Calculated properties

perovskite SrTiO₃ supercell of 4 formula units with 1 Sr replaced by Bi and another 1 by Li, stress-free Pm cell, most stable ordering found, pseudocubic frame with a ≤ b ≤ c, single-domain state at 0 K, strain held fixed by LDA (remark: the same calculation in r2SCAN+rVV10 missed its lab check; the cell is polar, so this may be a frozen ferroelectric's response; omits the quantum motion that keeps real SrTiO3 non-polar) -> relative permittivity εr in the a direction from the D–E chord between ±1 MV/cm 96.9, a-axis polarisation induced by a field of 1 MV/cm 8.49 μC cm⁻², stored energy density ∫E dP from 0 to 1 MV/cm along a 4.22 J/cm³
rutile TiO₂ supercell (16 formula units) containing 1 oxygen vacancy and 2 Al substituting for Ti, lowest-energy ordering sampled, (101) thin film, biaxial misfit strain of -2%, P1 structure, undistorted rutile axes, clamped single domain at 0 K by r2SCAN+rVV10 with PBEsol's Born charges and ε∞ (remark: this method missed its lab check; the rutile cell can't hold a distortion that may lower it; for one orientation of the dopants; the cell is polar, so this may be a frozen ferroelectric's response; undoped rutile TiO2 comes out much too soft) -> through-thickness large-signal dielectric constant κ for a ±1 MV/cm field swing 166, out-of-plane induced polarization at 1 MV/cm (stiffer sense) 13.45 μC cm⁻², energy stored per unit volume at a through-thickness field of 1 MV/cm of the stiffer polarity 5.72 J/cm³
periodic (100) heterostructure of rutile-structured TiO₂ and SnO₂, 1 and 3 cation planes in turn, stress-free, space group P2, the ideal rutile cell's axes, single domain at 0 K and fixed strain by r2SCAN+rVV10 with PBEsol's Born charges and ε∞ (remark: this method missed its lab check; undoped rutile TiO2 comes out much too soft) -> dielectric constant κ normal to the layers, averaged over the field range ±1 MV/cm 15.1, P(1 MV/cm) − P(0) normal to the layers 1.25 μC cm⁻², energy-storage density W at E = 1 MV/cm (E ⊥ layers) 0.62 J/cm³
anatase TiO₂:Sc,Sb (1 Sc and 1 Sb at Ti sites, 8-formula-unit cell), most stable configuration found, fully relaxed cell, monoclinic Cm, parent anatase axes with a ≤ b, monodomain, constant strain, T = 0 K by LDA (remark: the same calculation in r2SCAN+rVV10 missed its lab check; the cell is polar, so this may be a frozen ferroelectric's response) -> relative permittivity εr in the a direction from the D–E chord between ±1 MV/cm 60.4, a-axis polarisation induced by a field of 1 MV/cm 5.26 μC cm⁻², stored energy density ∫E dP from 0 to 1 MV/cm along a 2.40 J/cm³
a (001) superlattice of anatase TiO2 and ZrO2, 2 and 2 cation planes in turn, stress-free, space group P21/m, the ideal anatase cell's axes a ≤ b, single domain at 0 K and fixed strain by r2SCAN+rVV10 with PBEsol's Born charges and ε∞ (remark: this method missed its lab check) -> dielectric constant κ normal to the layers, averaged over the field range ±1 MV/cm 18.2, P(1 MV/cm) − P(0) normal to the layers 1.53 μC cm⁻², energy-storage density W at E = 1 MV/cm (E ⊥ layers) 0.76 J/cm³
anatase polymorph of TiO₂ doped substitutionally with 1 Y (for Ti) and interstitially with 1 H per 16 formula units, lowest arrangement found, stress-free, space group Pm, the ideal anatase cell's axes a ≤ b, single domain at 0 K and fixed strain by LDA (remark: the same calculation in r2SCAN+rVV10 missed its lab check; the cell is polar, so this may be a frozen ferroelectric's response; its symmetry isn't settled) -> relative permittivity εr in the a direction from the D–E chord between ±1 MV/cm 52.1, a-axis polarisation induced by a field of 1 MV/cm 4.53 μC cm⁻², stored energy density ∫E dP from 0 to 1 MV/cm along a 2.12 J/cm³
rutile-structured TiO₂, (101) film at -3% biaxial strain, space group P21/c, the ideal rutile cell's axes, single domain at 0 K and fixed strain by r2SCAN+rVV10 with PBEsol's Born charges and ε∞ (remark: this method missed its lab check; undoped rutile TiO2 comes out much too soft) -> through-thickness large-signal dielectric constant κ for a ±1 MV/cm field swing 235, out-of-plane induced polarization at 1 MV/cm 20.71 μC cm⁻², stored energy density at an out-of-plane field of 1 MV/cm 9.31 J/cm³
Sr-deficient perovskite SrTiO₃ with 1 Sr-site vacancy and 2 Sr-site La per 8 f.u., lowest arrangement found, stress-free, space group P-4m2, pseudocubic axes a ≤ b ≤ c, single domain at 0 K and fixed strain by r2SCAN+rVV10 with PBEsol's Born charges and ε∞ (remark: this method missed its lab check; omits the quantum motion that keeps real SrTiO3 non-polar) -> large-signal εr (E ∥ c, ±1 MV/cm) 201, induced polarization ΔPc (E ∥ c, 1 MV/cm) 17.69 μC cm⁻², volumetric capacitive energy density at 1 MV cm⁻¹ along c 6.27 J/cm³
perovskite superlattice with SrTiO₃ and BaZrO₃ layered parallel to the (110) plane, 3 and 1 cation planes in turn, stress-free, space group Pmc21, pseudocubic axes a ≤ b, single domain at 0 K and fixed strain by LDA (remark: the same calculation in r2SCAN+rVV10 missed its lab check; the cell is polar, so this may be a frozen ferroelectric's response; its symmetry isn't settled; omits the quantum motion that keeps real SrTiO3 non-polar) -> dielectric constant κ normal to the layers, averaged over the field range ±1 MV/cm 82.5, P(1 MV/cm) − P(0) normal to the layers 7.22 μC cm⁻², energy-storage density W at E = 1 MV/cm (E ⊥ layers) 3.57 J/cm³
Sn-alloyed BaTiO₃ perovskite with 2 Sn on the Ti sublattice per 8 formula units, one quasi-random cell, stress-free, space group Cm, pseudocubic axes a ≤ b ≤ c, single domain at 0 K and fixed strain by LDA (remark: the same calculation in r2SCAN+rVV10 missed its lab check; seems to include a switch that may be irreversible; the cell is polar, so this may be a frozen ferroelectric's response) -> large-signal permittivity along b over ±1 MV/cm 148, change in b-axis polarization from 0 to 1 MV/cm, for the stiffer sign of the field 4.01 μC cm⁻², dielectric energy density at 1 MV/cm applied in the less easily polarised sense of the b axis 1.85 J/cm³, electric-field-induced polarisation under 1 MV/cm in the more polarisable sense of the b axis 22.08 μC cm⁻², energy-storage density W at E = 1 MV/cm (E ∥ b, softer polarity) 2.44 J/cm³
perovskite SrHfO3, (001) film at -1% biaxial strain, space group P21/m, pseudocubic axes a ≤ b, single domain at 0 K and fixed strain by r2SCAN+rVV10 with PBEsol's Born charges and ε∞ (remark: not checked against measurements) -> through-thickness large-signal dielectric constant κ for a ±1 MV/cm field swing 28.8, out-of-plane induced polarization at 1 MV/cm 2.46 μC cm⁻², stored energy density at an out-of-plane field of 1 MV/cm 1.23 J/cm³
Ca-alloyed SrTiO₃ perovskite with 4 Ca on the Sr sublattice per 8 formula units, one quasi-random cell, (001) film at +1% biaxial strain, space group Pm, pseudocubic axes a ≤ b, single domain at 0 K and fixed strain by r2SCAN+rVV10 with PBEsol's Born charges and ε∞ (remark: this method missed its lab check; the perovskite cell's tilts and polarity may come from its cation order; for one orientation of the dopants; the cell is polar, so this may be a frozen ferroelectric's response; omits the quantum motion that keeps real SrTiO3 non-polar) -> through-thickness large-signal dielectric constant κ for a ±1 MV/cm field swing 96.2, out-of-plane induced polarization at 1 MV/cm 8.43 μC cm⁻², stored energy density at an out-of-plane field of 1 MV/cm 4.20 J/cm³
(La, Ga) co-substituted perovskite SrTiO₃ (4 La on Sr sites and 4 Ga on Ti sites per 8 formula units), single-domain crystal at 0 K modeled by one zero-stress SQS, strain held fixed, space group P1, pseudocubic lattice constants a ≤ b ≤ c by r2SCAN+rVV10 with PBEsol's Born charges and ε∞ (remark: this method missed its lab check; the cell is polar, so this may be a frozen ferroelectric's response; omits the quantum motion that keeps real SrTiO3 non-polar) -> relative permittivity εr in the a direction from the D–E chord between ±1 MV/cm 57.2, dielectric polarisation induced along a by a 1 MV cm⁻¹ field in the lower-permittivity sense 4.92 μC cm⁻², energy storage density at 1 MV/cm along the a axis, in the stiffer sense 2.38 J/cm³, polarization change ΔP along a under 1 MV/cm applied in the dielectrically softer sense 5.03 μC cm⁻², energy storage density at 1 MV/cm along the a axis, in the softer sense 2.47 J/cm³
rutile TiO₂ supercell (8 formula units) containing 1 oxygen vacancy and 2 Al substituting for Ti, SnO₂-clamped (110) epitaxial film, most stable arrangement identified, space group P1, ideal rutile axis convention with a ≤ b, fixed-strain monodomain values at 0 K by r2SCAN+rVV10 with PBEsol's Born charges and ε∞ (remark: this method missed its lab check; the cell is polar, so this may be a frozen ferroelectric's response; undoped rutile TiO2 comes out much too soft) -> through-thickness large-signal dielectric constant κ for a ±1 MV/cm field swing 52.3, out-of-plane induced polarization at 1 MV/cm (stiffer sense) 4.50 μC cm⁻², energy stored per unit volume at a through-thickness field of 1 MV/cm of the stiffer polarity 2.17 J/cm³
perovskite-type CaHfO₃, coherent (001) layer, biaxial misfit strain um = 0%, single Pnma domain, pseudo-cubic axes ordered a ≤ b, strain-clamped response at 0 K by PBEsol (remark: not checked against measurements; functionals give different space groups) -> through-thickness large-signal dielectric constant κ for a ±1 MV/cm field swing 25.6, out-of-plane induced polarization at 1 MV/cm 2.18 μC cm⁻², stored energy density at an out-of-plane field of 1 MV/cm 1.09 J/cm³
anatase polymorph of TiO₂ doped substitutionally with 1 Al (for Ti) and interstitially with 1 H per 16 formula units, minimum-energy configuration among those examined, no residual stress, sp. gr. P1, anatase parent-cell axes (a ≤ b), monodomain at constant strain and 0 K by PBEsol (remark: the same calculation in r2SCAN+rVV10 missed its lab check) -> large-signal permittivity along b over ±1 MV/cm 56.5, change in polarization along b on applying 1 MV/cm 4.91 μC cm⁻², stored energy density U under an electric field of 1 MV/cm along b 2.44 J/cm³
anatase polymorph of TiO₂ doped substitutionally with 2 Y (for Ti) and interstitially with 2 Li per 8 formula units, lowest-energy configuration found, relaxed to zero stress, space group P-1, parent anatase axes with a ≤ b, single domain at 0 K and constant strain by LDA (remark: the same calculation in r2SCAN+rVV10 missed its lab check; the anatase cell is partly reconstructed) -> relative permittivity εr in the a direction from the D–E chord between ±1 MV/cm 53.8, a-axis polarisation induced by a field of 1 MV/cm 4.67 μC cm⁻², stored energy density ∫E dP from 0 to 1 MV/cm along a 2.33 J/cm³
rutile TiO₂ with 1 Ti replaced by Al and 1 interstitial hydrogen in a supercell of 8 formula units, (110) film, -2% biaxial misfit strain, most stable of the configurations tested, P1 phase, ideal rutile frame with a ≤ b, mechanically clamped single domain at 0 K by r2SCAN+rVV10 with PBEsol's Born charges and ε∞ (remark: this method missed its lab check; the cell is polar, so this may be a frozen ferroelectric's response; undoped rutile TiO2 comes out much too soft) -> through-thickness large-signal dielectric constant κ for a ±1 MV/cm field swing 64.1, out-of-plane induced polarization at 1 MV/cm (stiffer sense) 4.67 μC cm⁻², energy stored per unit volume at a through-thickness field of 1 MV/cm of the stiffer polarity 2.24 J/cm³
anatase TiO₂:Sc,P (1 Sc and 1 P at Ti sites, 8-formula-unit cell), most stable configuration found, fully relaxed cell, monoclinic Cm, parent anatase axes with a ≤ b, monodomain, constant strain, T = 0 K by r2SCAN+rVV10 with PBEsol's Born charges and ε∞ (remark: this method missed its lab check) -> relative permittivity εr in the a direction from the D–E chord between ±1 MV/cm 36.8, a-axis polarisation induced by a field of 1 MV/cm 3.17 μC cm⁻², stored energy density ∫E dP from 0 to 1 MV/cm along a 1.58 J/cm³
rutile TiO₂ with 1 Ti replaced by Be and 2 interstitial hydrogen in a supercell of 8 formula units, energetically most favorable arrangement found, no external stress, P1 space group, axes of the rutile parent cell with a ≤ b, single-domain fixed-cell response at 0 K by PBEsol (remark: the same calculation in r2SCAN+rVV10 missed its lab check; the rutile cell is partly reconstructed; the cell is polar, so this may be a frozen ferroelectric's response; undoped rutile TiO2 comes out much too soft) -> large-signal permittivity along b over ±1 MV/cm 71.1, change in b-axis polarization from 0 to 1 MV/cm, for the stiffer sign of the field 6.08 μC cm⁻², dielectric energy density at 1 MV/cm applied in the less easily polarised sense of the b axis 3.01 J/cm³, electric-field-induced polarisation under 1 MV/cm in the more polarisable sense of the b axis 6.34 μC cm⁻², energy-storage density W at E = 1 MV/cm (E ∥ b, softer polarity) 3.20 J/cm³
anatase TiO₂ supercell of 16 formula units with 4 Ti replaced by Al and 2 O vacancies, lowest-energy configuration found, relaxed to zero stress, space group P-1, parent anatase axes with a ≤ b, single domain at 0 K and constant strain by PBEsol (remark: the same calculation in r2SCAN+rVV10 missed its lab check; a lower form of the anatase cell exists) -> large-signal permittivity along b over ±1 MV/cm 24.7, change in polarization along b on applying 1 MV/cm 2.10 μC cm⁻², stored energy density U under an electric field of 1 MV/cm along b 1.05 J/cm³
anatase TiO2 with 2 In for Ti and 1 Mo for Ti in 8 formula units, lowest arrangement found, stress-free, space group P1, the ideal anatase cell's axes a ≤ b, single domain at 0 K and fixed strain by r2SCAN+rVV10 with PBEsol's Born charges and ε∞ (remark: this method missed its lab check; the cell is polar, so this may be a frozen ferroelectric's response) -> large-signal permittivity along b over ±1 MV/cm 59.1, change in b-axis polarization from 0 to 1 MV/cm, for the stiffer sign of the field 5.10 μC cm⁻², dielectric energy density at 1 MV/cm applied in the less easily polarised sense of the b axis 2.37 J/cm³, electric-field-induced polarisation under 1 MV/cm in the more polarisable sense of the b axis 5.19 μC cm⁻², energy-storage density W at E = 1 MV/cm (E ∥ b, softer polarity) 2.43 J/cm³
RP-phase Sr₂SnO₄, stress-free, space group P42/ncm, the ideal Ruddlesden-Popper cell's axes a ≤ b, single domain at 0 K and fixed strain by r2SCAN+rVV10 with PBEsol's Born charges and ε∞ (remark: not checked against measurements) -> large-signal permittivity along b over ±1 MV/cm 16.5, change in polarization along b on applying 1 MV/cm 1.37 μC cm⁻², stored energy density U under an electric field of 1 MV/cm along b 0.69 J/cm³
perovskite SrTiO3 with 7 Ba for Sr in 8 formula units, one quasi-random cell, stress-free, space group R3m, pseudocubic axes a ≤ b ≤ c, single domain at 0 K and fixed strain by r2SCAN+rVV10 with PBEsol's Born charges and ε∞ (remark: this method missed its lab check; the field probably drives it into or near another form; the cell is polar, so this may be a frozen ferroelectric's response; omits the quantum motion that keeps real SrTiO3 non-polar) -> large-signal εr (E ∥ c, ±1 MV/cm) 70.5, P_ind (1 MV/cm, c axis, stiffer polarity) 4.24 μC cm⁻², electrostatic energy density stored under a c-axis field of 1 MV/cm in the stiffer sense 2.01 J/cm³, dielectric polarization induced by a c-axis bias of 1 MV/cm of the softer polarity 8.06 μC cm⁻², capacitive energy density at a c-axis field of 1 MV/cm (dielectrically softer polarity) 4.86 J/cm³
perovskite superlattice with SrTiO₃ and CaZrO₃ layered parallel to the (111) plane, 2 and 2 cation planes in turn, stress-free, space group R3, pseudocubic axes a ≤ b ≤ c, single domain at 0 K and fixed strain by LDA (remark: the same calculation in r2SCAN+rVV10 missed its lab check; the cell is polar, so this may be a frozen ferroelectric's response; omits the quantum motion that keeps real SrTiO3 non-polar) -> dielectric constant κ normal to the layers, averaged over the field range ±1 MV/cm 34.4, polarization induced by 1 MV/cm (normal to the layers, in the stiffer sense) 2.83 μC/cm², energy density stored at 1 MV/cm (normal to the layers, in the stiffer sense) 1.41 J/cm³, polarization induced by 1 MV/cm (normal to the layers, in the softer sense) 3.08 μC/cm², energy density stored at 1 MV/cm (normal to the layers, in the softer sense) 1.57 J/cm³
Ce-alloyed SrTiO₃ perovskite with 1 Ce on the Ti sublattice per 4 formula units, stress-free, space group P1, pseudocubic axes a ≤ b ≤ c, single domain at 0 K and fixed strain by LDA (remark: the same calculation in r2SCAN+rVV10 missed its lab check; seems to include a switch that may be irreversible; the cell is polar, so this may be a frozen ferroelectric's response; omits the quantum motion that keeps real SrTiO3 non-polar) -> large-signal permittivity along b over ±1 MV/cm 205, change in b-axis polarization from 0 to 1 MV/cm, for the stiffer sign of the field 4.27 μC cm⁻², dielectric energy density at 1 MV/cm applied in the less easily polarised sense of the b axis 2.03 J/cm³, electric-field-induced polarisation under 1 MV/cm in the more polarisable sense of the b axis 31.84 μC cm⁻², energy-storage density W at E = 1 MV/cm (E ∥ b, softer polarity) 7.62 J/cm³
rutile-phase TiO₂ containing 1 Ba in place of Ti and 2 F in place of O per 16 formula units, energetically most favorable arrangement found, no external stress, P1 space group, axes of the rutile parent cell with a ≤ b, single-domain fixed-cell response at 0 K by PBEsol (remark: the same calculation in r2SCAN+rVV10 missed its lab check; the rutile cell is partly reconstructed; the rutile cell can't hold a distortion that may lower it; the cell is polar, so this may be a frozen ferroelectric's response; undoped rutile TiO2 comes out much too soft) -> large-signal εr (E ∥ c, ±1 MV/cm) 181, P_ind (1 MV/cm, c axis, stiffer polarity) 15.65 μC cm⁻², electrostatic energy density stored under a c-axis field of 1 MV/cm in the stiffer sense 7.55 J/cm³, dielectric polarization induced by a c-axis bias of 1 MV/cm of the softer polarity 16.14 μC cm⁻², capacitive energy density at a c-axis field of 1 MV/cm (dielectrically softer polarity) 8.17 J/cm³
perovskite-type SmScO₃, monodomain Pnma crystal, T = 0 K, strain clamped at the stress-free state, pseudocubic axes with a ≤ b ≤ c by PBEsol (remark: not checked against measurements) -> relative permittivity εr in the a direction from the D–E chord between ±1 MV/cm 26.3, a-axis polarisation induced by a field of 1 MV/cm 2.24 μC cm⁻², stored energy density ∫E dP from 0 to 1 MV/cm along a 1.12 J/cm³
perovskite SrTiO3 with 3 Ba for Sr in 4 formula units, lowest arrangement found, (001) film at -3% biaxial strain, space group P4mm, pseudocubic axes a ≤ b, single domain at 0 K and fixed strain by r2SCAN+rVV10 with PBEsol's Born charges and ε∞ (remark: this method missed its lab check; for one orientation of the dopants; the cell is polar, so this may be a frozen ferroelectric's response; omits the quantum motion that keeps real SrTiO3 non-polar) -> through-thickness large-signal dielectric constant κ for a ±1 MV/cm field swing 21.2, out-of-plane induced polarization at 1 MV/cm (stiffer sense) 1.76 μC cm⁻², energy stored per unit volume at a through-thickness field of 1 MV/cm of the stiffer polarity 0.87 J/cm³
anatase TiO₂ supercell of 8 formula units with 2 Ti replaced by Ca and 2 O vacancies, lowest-energy configuration found, relaxed to zero stress, space group P-1, parent anatase axes with a ≤ b, single domain at 0 K and constant strain by PBEsol (remark: the same calculation in r2SCAN+rVV10 missed its lab check; the anatase cell is probably only metastable; the anatase cell is partly reconstructed) -> large-signal εr (E ∥ c, ±1 MV/cm) 16.5, induced polarization ΔPc (E ∥ c, 1 MV/cm) 1.37 μC cm⁻², volumetric capacitive energy density at 1 MV cm⁻¹ along c 0.69 J/cm³
(La, Ga) co-substituted perovskite CaTiO₃ (4 La on Ca sites and 4 Ga on Ti sites per 8 formula units), single-domain crystal at 0 K modeled by one zero-stress SQS, strain held fixed, space group P1, pseudocubic lattice constants a ≤ b ≤ c by LDA (remark: the same calculation in r2SCAN+rVV10 missed its lab check; the perovskite cell's tilts and polarity may come from its cation order; r2SCAN+rVV10 overestimates undoped CaTiO3's permittivity) -> large-signal permittivity along b over ±1 MV/cm 58.8, change in b-axis polarization from 0 to 1 MV/cm, for the stiffer sign of the field 4.96 μC cm⁻², dielectric energy density at 1 MV/cm applied in the less easily polarised sense of the b axis 2.33 J/cm³, electric-field-induced polarisation under 1 MV/cm in the more polarisable sense of the b axis 5.28 μC cm⁻², energy-storage density W at E = 1 MV/cm (E ∥ b, softer polarity) 2.52 J/cm³
rutile TiO₂ supercell (16 formula units) containing 1 oxygen vacancy and 2 Al substituting for Ti, lowest arrangement found, (101) film strained 50% of the way to the lattice of RuO2, space group P1, the ideal rutile cell's axes, single domain at 0 K and fixed strain by LDA (remark: the same calculation in r2SCAN+rVV10 missed its lab check; the rutile cell can't hold a distortion that may lower it; for one orientation of the dopants; the cell is polar, so this may be a frozen ferroelectric's response; undoped rutile TiO2 comes out much too soft) -> through-thickness large-signal dielectric constant κ for a ±1 MV/cm field swing 168, out-of-plane induced polarization at 1 MV/cm (stiffer sense) 14.60 μC cm⁻², energy stored per unit volume at a through-thickness field of 1 MV/cm of the stiffer polarity 6.07 J/cm³